Simulation summary

* Cs2KIrH6(110) (space group Fm-3m), 12.4 Å film: SCAN ionization energy 3.4 eV
* Sr4HgPb2 (space group R-3m), (0001) surface, 9.2 Å film: HSE12 ionization energy 2.7 eV
* SbAsTe3 (space group Pnma), two-dimensional (2D) nanosheet, 1 layer: HSE06+D3 ionization energy 5.0 eV
* Co2TeO3Cl2, substitutional selenium impurity at the oxygen site (site 2 of 2) in a sheet, 1 in 12: HISS (remark: doubtful) ionization energy 8.5 eV
* Rb2NaRhBr6, (10-10) film, about 13 Å thick (on the ordered crystal's own axes): r2SCAN meta-GGA ionization energy 5.6 eV
* BaGaSbF(100) (space group P4/nmm), 9.6 Å film: DFT (PBEsol) ionization energy 3.5 eV
* ScSiSe3, substitutional thallium impurity at the silicon site in a sheet, 1 in 8: DFT-LDA ionization energy 5.8 eV
* Al2Te5 (space group C2/m), sheet, 1 layer: vdW-DF-C09 ionization energy 4.9 eV
* NiGeO3(11-20) (space group R-3), 9.9 Å film: DFT (PBEsol) ionization energy 6.3 eV
* In2GaPSb2(100) (space group I-4m2), 8.7 Å film: HSE06 hybrid DFT ionization energy 4.9 eV
* Mg2CdS2Se(010) (space group Cmc21), 3.6 Å film: DFT-LDA ionization energy 6.4 eV
* MgPb2S3(11-20) (space group P-3m1), 12.0 Å film: HISS (remark: doubtful: the cells may differ in a second way, such as a distortion that only some of them made, so their differences needn't come from the stated change) ionization energy 5.6 eV
* AsP, two-dimensional (2D) nanosheet: DFT-LDA ionization energy 6.0 eV
* Pb2HfRuO6(100) (space group I4/m), 8.5 Å film: HSEsol ionization energy 5.7 eV
* RhTeBr, O substituting for Br in a sheet, 1 in 12: r2SCAN+D3(BJ) ionization energy 5.6 eV
* RbNaO (space group P4/nmm), (100) surface, 10.1 Å film: HLE17 ionization energy 2.9 eV